HSE06 + transition-state theory with a kT/h prefactor run on SiO₂ on (001)-oriented Si, Si dangling bond (backed by three Si, a centre of the Pb family) near the interface, 0.9 Å into the Si from interface 1, total charge 0, reaction: Si-H + H′2 → Si-H′ + HH′ (remark: one path at one site in one model; this method missed its lab check) finished: base-10 logarithm of the zero-point-corrected forward rate in s⁻¹ at 125 °C = -20.5, base-10 logarithm of the zero-point-corrected forward rate in s⁻¹ at 400 °C = -6.6, decadic logarithm of the ZPVE-corrected rate constant of the reverse reaction in s⁻¹ at 125 °C = -18.5, decadic logarithm of the ZPVE-corrected rate constant of the reverse reaction in s⁻¹ at 400 °C = -5.5
DD-PBE0 on HSE06 geometries run on monoclinic HfO₂ (P2₁/c), interstitial Cu atom neighboring Hf-site Si, charge 0, spin 1/2, about C1 symmetry, nucleus: O with 1 Si at 1.64 Å and 2 Hf at 2.08 to 2.19 Å, 3.1 Å from the atom with the most spin finished: ¹⁷O hyperfine coupling (A_xx + A_yy + A_zz)/3 = -37.9 MHz, anisotropic part b of the ¹⁷O hyperfine interaction (A∥ = a_iso + 2b) = -5.52 MHz, ¹⁷O quadrupolar coupling constant C_Q = -2.71 MHz, integrated spin magnetization in the atom's Voronoi volume = 0.033 electrons
LAK on r2SCAN geometries run on a-InGaZnO (In:Ga:Zn = 2:1:2), Zn atom (bonded to 4 O; 3.85 Å from the defect) at an O vacancy with one H 3.5 Å away (charge -1; as H on metal; the missing O was bonded to 1 In, 1 Ga and 1 Zn; the metals nearest to the vacant site are Zn at 1.7 Å, In at 1.9 Å, In at 2.4 Å, Zn at 3.3 Å and In at 3.4 Å) (remark: such values missed their lab check; a learned potential made the glass; it may ionize in a larger cell; metals trap two of the electrons, and in HSE06 such forms are almost never as stable as charge +1) finished: ⁶⁷Zn NQCC (C_Q) = -17.4 MHz
DFT (r2SCAN) run on rutile GeO₂ (P42/mnm) with W/(W+Ge) = 2.08% (7.5×10²⁰ cm⁻³), neutral dopant superlattice, lattice fixed at the undoped r2SCAN value, D_2h site, without SOC (remark: not checked against measurements; another form is close in energy, and other methods may prefer it; dopant states pin the Fermi level, so the carrier count is an estimate) finished: band-center energy of the second-lowest W d level in the minority-spin conduction band, referenced to the VBM = 4.48 eV, band bottom of the second-lowest minority spin W d resonance in the conduction band relative to E_V = 4.34 eV, top of the second-lowest minority-spin W d level in the conduction band above the valence band edge = 4.65 eV, occupation of the second-lowest resonant W d level in the conduction band, spin-minority channel = 0.0 %, W character of the second-lowest minority-spin W-d level in the CB = 65 %
LAK on r2SCAN geometries run on amorphous In-Ga oxide (In:Ga = 1:1), O atom (bonded to 3 In and 1 Ga; to 2 In and 1 Ga without the defect; 2.97 Å from the defect) at interstitial H (charge -1; as a hydroxyl; nearest metals Ga at 2.6 Å, In at 2.7 Å, In at 2.9 Å, In at 2.9 Å and Ga at 2.9 Å) (remark: such values missed their lab check; a learned potential made the glass; metals trap two of the electrons, and in HSE06 such forms are almost never as stable as charge +1) finished: ¹⁷O C_Q = 2.17 MHz
DD-RSH-CAM run on 2H-MoS₂, interstitial Co atom (remark: a lower state may be missing; less sure for a partly filled d or f shell; this method missed its lab check) finished: transition level ε(2+/+) measured down from the CBM = 0.73 eV
RPBE//rev-vdW-DF2 run on H₂O* dissociation to OH* and H* on the Ir(211) surface at a Cp precoverage of 1.6 nm⁻², supercell area of 1.82 nm² (remark: the clean surface's cell may differ in width) finished: TS energy shift, covered minus clean surface, gas-referenced = 0.04 eV
hybrid DFT (HSE06) run on theta-Al₂O₃ (C2/m), Al-site Hf neighboring O-site F, lowest-energy structure taken separately for each charge (remark: not checked against measurements) finished: transition level ε(0/−) measured from the VBM = 5.35 eV, pressure coefficient of the (0/-1) charge transition level with respect to the valence band edge = 11 meV/GPa, rate of change with pressure of E_C − E_T for the (0/-1) level = 35 meV/GPa
r2SCAN with semicore states run on amorphous In-Zn oxide (In:Zn = 2:1), Zn atom (bonded to 4 O at 1.94 to 2.14 Å), defect-free, quenched sample 5 (remark: such values missed their lab check; a learned potential made the glass) finished: ⁶⁷Zn NQCC (C_Q) = 33.2 MHz
r2SCAN+rVV10 run on bilayer of GaSe-type GaInS2 (S-Ga-In-S from the bottom) on GaSe-type GaInS2 (S-In-Ga-S from the bottom) midway between AbbA BccB and AbbA CaaC stacking, stacking written from the bottom layer up, anion sites capitalized (remark: not checked against measurements) finished: stacking energy relative to AbbA BccB = 17.04 meV per unit cell, distance from the top atomic plane of the lower layer to the bottom atomic plane of the upper layer = 3.253 angstrom
r2SCAN+rVV10//rev-vdW-DF2 run on Al(CH3CH(CH2)CH3)3 adsorbed on Al/Sc-terminated Al3Sc(111) precovered with 15.3 Al per nm², 2.03 nm² cell (remark: the same calculation in rev-vdW-DF2 missed its lab check on clean surfaces; the surface itself rearranges; an adsorbed state may be short-lived) finished: surface binding energy of the adsorbate, E_b (negative if bound) = -1.18 eV, change in E_ads with respect to the pristine surface (positive = less strongly bound) = 0.41 eV
hybrid DFT (HSE06) run on 2H-WS2 (P63/mmc), Sr on W's site (remark: not converged with the cell's size; a lower state may be missing) finished: transition level ε(0/−) measured from the VBM = 0.04 eV